DFT results

Formula; Symmetry; Case; Method; Remark; Result; lab value
B4Sb3As; P-43m; -; AM05; -; mean atomic volume 17 Å3/atom; -
HfSnGe2O8; C222; neutral Ge vacancy, 36-atom cell; PBE; doubtful: the moment doesn't fit the electron count, so bands are partly filled on this k-mesh; "net spin magnetization integrated over the cell 2.917 μB; largest local spin magnetic moment μ_spin 0.576 μB"; -
Li2PdGa; F-43m; -; PBEsol; -; "unit cell dimension a 6.007 Å; ρ 5.822 g/cm³; mean nearest-neighbour distance 2.601 Å; shortest nearest-neighbor distance 2.601 Å"; -
PdNiGe2; Pmn21; -; PBE; -; "unit cell dimension a 3.567 Å; lattice constant b 5.621 Å; unit cell dimension c 6.087 Å; ρ 8.448 g/cm³; mean nearest-neighbour distance 2.440 Å; shortest nearest-neighbor distance 2.430 Å"; -
B11 ZrAg; -; (100) facet, 5.2 Å film; MEAM (force field); -; specific surface energy 2.0 J/m2; -
HfCoNiSi2; P4/nmm; (100) facet, 3.7 Å film; r²SCAN; -; "mean nearest-neighbour distance 2.265 Å; geometric slab thickness excluding atomic radii 2.668 Å; shortest nearest-neighbor distance 2.185 Å"; -
Zr2RuPtNi2Si4; C222; -; PBE; -; mean separation ⟨d⟩ between platinum and its 4 closest neighbors 2.384 Å; -
In2SnSiO7; Cm; (010) surface, 13.3 Å film; SevenNet-0 (machine-learned potential); -; specific surface energy 0.9 J/m2; -
SnGe2O6; C2/c; (001) surface, 8.0 Å film; PBE+D3(BJ); -; VBM depth below vacuum 7.1 eV; -
PdNiGeSi; -; (100) film, about 8 Å thick (on the ordered crystal's own axes), with Ta for the outermost Ge; PBE; -; average DOS within approximately ±0.2 eV of the Fermi level 0.526 states/eV per atom; -
Ge3Si7; Cm; neutral Si vacancy (site 3 of 7), 30-atom cell; MS2; -; "calculated width of the largest electronic gap close to E_F 0.406 eV; calculated occupied-unoccupied gap 0.000 eV"; Si0.70Ge0.30 (alloy, amorphous): optical gap = 1.5 eV (film, hydrogenated amorphous alloy)
ScTeCl; -; Si at the Sc position in a sheet, under +1% of biaxial strain in its plane, 8.33% Si; HSE06; -; "calculated width of the largest electronic gap close to E_F 1.502 eV; calculated occupied-unoccupied gap 1.502 eV; net spin magnetization integrated over the cell 1 μB; largest local spin magnetic moment μ_spin 0.236 μB"; -
orthorhombic Ti3Sn; -; (001) facet, 7.1 Å film; PBE; -; specific surface energy 1.6 J/m2; -
AuInO2; R-3m; (10-10) surface, 3.8 Å film; r²SCAN; -; average DOS within approximately ±0.2 eV of the Fermi level 0.849 states/eV per atom; -
SnSi5C4Ge2; P3m1; -; PBE; -; "unit cell dimension a 3.395 Å; unit cell dimension c 17.48 Å"; -
Lu2AlGaB8; Amm2; -; r²SCAN; -; mean atomic volume 10 Å3/atom; -
CsAlS2; Fd-3m; -; PBE; -; "ρ 2.799 g/cm³; mean nearest-neighbour distance 2.715 Å; unit cell dimension a 10.21 Å; mean separation ⟨d⟩ between sulfur and its 2 closest neighbors 2.210 Å"; -
SnSTe; P3m1; freestanding sheet, 3 layers; r2SCAN+D3(BJ); doubtful; E_vac − E_F 5.7 eV; -
TaWN2; Pmm2; -; PBEsol; -; "unit cell dimension a 2.866 Å; lattice constant b 2.886 Å; unit cell dimension c 15.00 Å"; -
B2 CoAl; Pm-3m; (110) surface, 9.9 Å film; WC; doubtful: it includes the strain energy of another functional's geometry; specific surface energy 2.4 J/m2; -
Ge3SiO8; C2; Sb at the Ge position (site 2 of 2), 1 in 6; r²SCAN; -; "unit cell dimension a 7.253 Å; lattice constant b 6.910 Å; unit cell dimension c 7.424 Å; mean dopant–neighbour distance over the 4 closest atoms 1.976 Å; change in cell volume per atom 6.605 %"; -
zinc-blende AlSb; -; P at the Sb position, 1 in 16; HSE06@PBE; -; "calculated width of the largest electronic gap close to E_F 1.755 eV; calculated occupied-unoccupied gap 1.755 eV"; undoped AlSb (F-43m): band gap = 1.6 eV (300 K)
B1 LaTe; -; -; WC; -; "average DOS within approximately ±0.2 eV of the Fermi level 0.737 states/eV per atom; ⟨v_F⟩ 6.076 10⁵ m/s"; -
TiIn; Imma; -; SevenNet-0 (machine-learned potential); -; mean atomic volume 20 Å3/atom; -